First-principles data

the study of adsorption in HSE06 (starting from r2SCAN+rVV10's structures) gives monoclinic Bi3SbS6 (10-2) [P2_1/m] an adsorption energy of CO by HSE06 of 0.01 eV.